formula	space group	theory	enthalpy of formation [eV atom⁻¹]
tetragonal Sr2ZrTiO6	#123	DFT (PBEsol)	-3.27
rhombohedral Mg5S4Se	#160	MACE-MPA-0 (machine-learned potential)	-1.38